First-principles data

Task: estimate the r2SCAN+rVV10 with HSE06 band edges result for Zr substituting for Zn (ZrZn) in ZnTe (in the growth that favours it most) (remark: further charges may be stable).
Answer: defect formation energy at mid-gap 2.16 eV